Simulation summary

r2SCAN+rVV10 predicts that the reaction Se-Se + H2 → Se-H + H-Se of one molecule with one Se-Se bond in amorphous As2Se3 (at one 2.37 Å bond picked for a low transition state, with the attacked Se bonded to 1 Se and 1 As, and the leaving Se to 1 Se and 1 As at an angle of 86° to the bond, with the molecule beside it, before it reacts) (remark: a learned potential made the glass) has a distance d between the Se at the site of attack and the leaving Se of 2.37 Å, a d(Se–H) between the attacked atom and the attacking atom from the molecule of 3.42 Å, a H–H separation between the attacking and transferring atoms of the molecule of 0.75 Å and a leaving Se–transferred H separation of 2.90 Å.